crystal  symmetry  case  theory  remark  result  observed
RePd5Ge  P4/mmm  in the unit cell of RePd5Si  DFT (PBEsol)  -  average DOS within approximately ±0.2 eV of the Fermi level 1.139 states/eV per atom; spin polarisation near the Fermi level 5.61 %; maximum local spin moment 0.681 μB  -
TaFeNi2  P4/mmm  -  BLYP  -  average DOS within approximately ±0.2 eV of the Fermi level 0.809 states/eV per atom; mean magnitude of the group velocity on the Fermi surface 1.900 10⁵ m/s; spin polarisation near the Fermi level -91.62 %; maximum local spin moment 1.282 μB  -
Hf2ZrVN4  Pmmm  -  DFT (r2SCAN)  -  average DOS within approximately ±0.2 eV of the Fermi level 0.265 states/eV per atom; spin polarisation near the Fermi level -6.94 %; maximum local spin moment 1.952 μB  -
Ca2Al3Ga5  Amm2  +2% biaxial strain in the (010) plane  BLYP  -  average DOS within approximately ±0.2 eV of the Fermi level 0.228 states/eV per atom  -
Rb2CuPo2  Ibam  -  optB88-vdW  -  average DOS within approximately ±0.2 eV of the Fermi level 0.908 states/eV per atom  -
PdAs2O6  P-31m  -  AM05  -  average DOS within approximately ±0.2 eV of the Fermi level 0.444 states/eV per atom  -
NaReF6  R-3m  -  DFT (r2SCAN)  doubtful: the average over energy may be far from the value at the Fermi level itself, and can even change the other way  average DOS within approximately ±0.2 eV of the Fermi level 0.675 states/eV per atom  -
PtCu2Al3  P-3m1  -  LDA+SOC  -  average DOS within approximately ±0.2 eV of the Fermi level 0.245 states/eV per atom  -
SbSO  I4/mmm  -  DFT (PBEsol)  -  average DOS within approximately ±0.2 eV of the Fermi level 0.099 states/eV per atom  -
TaCo2  Fd-3m  -  OFR2  -  average DOS within approximately ±0.2 eV of the Fermi level 1.303 states/eV per atom; spin polarisation near the Fermi level -22.96 %; maximum local spin moment 0.349 μB  -
HgZr2Mo  P4/mmm  in the unit cell of MgZr2Mo  WC  -  average DOS within approximately ±0.2 eV of the Fermi level 0.840 states/eV per atom; mean magnitude of the group velocity on the Fermi surface 3.628 10⁵ m/s  -
tetragonal molybdenum digermanide  -  +2.4% (100) biaxial strain  DFT (r2SCAN)  -  average DOS within approximately ±0.2 eV of the Fermi level 0.230 states/eV per atom; mean magnitude of the group velocity on the Fermi surface 3.960 10⁵ m/s; energy relative to the unstrained structure 19.23 meV atom⁻¹; average in-plane normal stress (+ tensile, − compressive) 8.109 GPa  -
AgAuNiSn  P3m1  at 10 GPa  HSEsol  -  average DOS within approximately ±0.2 eV of the Fermi level 0.264 states/eV per atom  -
tetramanganese nitride  Pm-3m  +3% (110) biaxial strain  MS1  -  average DOS within approximately ±0.2 eV of the Fermi level 0.892 states/eV per atom; spin polarisation near the Fermi level 36.10 %; maximum local spin moment 3.039 μB  unstrained Mn4N (ε, Pm-3m): ordered moment = 3.85 μB (for Mn, 77 K, Mn I site, neutron diffraction)
ScNb3C2P2  P3m1  -0.5% axial strain in the [1-100] direction  HISS  -  average DOS within approximately ±0.2 eV of the Fermi level 0.179 states/eV per atom; energy relative to the unstrained structure 0.298 meV atom⁻¹; axial stress under uniaxial loading (tensile positive) -1.456 GPa  -
Zr3GeP  Cmcm  -  hybrid DFT (HSE06)  -  average DOS within approximately ±0.2 eV of the Fermi level 0.465 states/eV per atom; Hill-averaged shear modulus GH 59.96 GPa; Young's modulus E in the Hill approximation 155.8 GPa; ν (Hill average) 0.299; polycrystalline longitudinal sound velocity 5.754 km/s; transverse wave speed cT in a polycrystalline solid 3.082 km/s  -
Zr2InN  P6_3/mmc  -1% axial strain in the [0001] direction  DFT (LDA)  -  average DOS within approximately ±0.2 eV of the Fermi level 0.415 states/eV per atom  -
Mo2NiCo  P4/mmm  -  v2-sregTM  doubtful  average DOS within approximately ±0.2 eV of the Fermi level 0.902 states/eV per atom; mean magnitude of the group velocity on the Fermi surface 3.169 10⁵ m/s  -
Y2Cr2Si3  C2/m  -  hybrid DFT (HSE06)  -  average DOS within approximately ±0.2 eV of the Fermi level 0.440 states/eV per atom  -
AgAuSn  F-43m  -  vdW-DF3-opt1  -  average DOS within approximately ±0.2 eV of the Fermi level 0.373 states/eV per atom; mean magnitude of the group velocity on the Fermi surface 10.89 10⁵ m/s; Hill-averaged shear modulus GH 5.36 GPa; Young's modulus E in the Hill approximation 15.75 GPa; second-order elastic constant C11 90.31 GPa; second-order elastic constant C12 83.76 GPa  -
SrIr2P2  I4/mmm  -1.5% axial strain in the [110] direction  hybrid DFT (HSE06)  -  average DOS within approximately ±0.2 eV of the Fermi level 0.329 states/eV per atom; energy relative to the unstrained structure 4.324 meV atom⁻¹; axial stress under uniaxial loading (tensile positive) -5.079 GPa  -
AgCd6Sn  P4/mmm  -  GAM  doubtful  average DOS within approximately ±0.2 eV of the Fermi level 0.345 states/eV per atom  -
Mn5CuGe2  Amm2  -3% uniaxial strain along [010]  hybrid DFT (HSE06)  -  average DOS within approximately ±0.2 eV of the Fermi level 0.372 states/eV per atom; spin polarisation near the Fermi level -40.17 %; maximum local spin moment 4.028 μB  -
TiMoS4  P-6m2  -1% (0001) biaxial strain  DFT (r2SCAN)  -  average DOS within approximately ±0.2 eV of the Fermi level 0.240 states/eV per atom  -
CoNi4Al5  P3m1  under biaxial strain of -3.6% in the (0001) plane, other dimensions fixed  DFT (LDA)  -  average DOS within approximately ±0.2 eV of the Fermi level 0.690 states/eV per atom; spin polarisation near the Fermi level -15.60 %; maximum local spin moment 0.725 μB; energy relative to the unstrained structure 36.88 meV atom⁻¹; average in-plane normal stress (+ tensile, − compressive) -14.92 GPa  -
Ag5Au2  C2/m  under biaxial strain of +2% in the (100) plane, other dimensions fixed  DFT (r2SCAN)  -  average DOS within approximately ±0.2 eV of the Fermi level 0.267 states/eV per atom; energy relative to the unstrained structure 10.02 meV atom⁻¹; average in-plane normal stress (+ tensile, − compressive) 4.412 GPa  -
TiIrRhIn  I-4m2  -  WC  -  average DOS within approximately ±0.2 eV of the Fermi level 0.307 states/eV per atom; mean magnitude of the group velocity on the Fermi surface 6.103 10⁵ m/s  -
AgHfNbC  P2/m  -  r²SCAN+SOC  -  average DOS within approximately ±0.2 eV of the Fermi level 0.276 states/eV per atom  -
SnNbMoS6  P3m1  -  DFT (LDA)  -  average DOS within approximately ±0.2 eV of the Fermi level 0.379 states/eV per atom  -
VZnGa  P6_3/mmc  -  hybrid DFT (HSE06)  -  average DOS within approximately ±0.2 eV of the Fermi level 0.409 states/eV per atom; spin polarisation near the Fermi level -27.91 %; maximum local spin moment 2.409 μB  -
Ni7GeAs2  I4/mmm  -  DFT (r2SCAN)  -  average DOS within approximately ±0.2 eV of the Fermi level 0.439 states/eV per atom  -
Hf2InN  R-3m  -  DFT (PBEsol)  -  average DOS within approximately ±0.2 eV of the Fermi level 0.364 states/eV per atom  -